Simulation summary

crystal & theory & remark & migration barrier of the pair of substitutional Sc and a vacancy on Rh sites [eV] \\
\hline
Sc migration in bulk Rh & RPBE & the same calculation in r2SCAN missed its lab check & 1.66 \\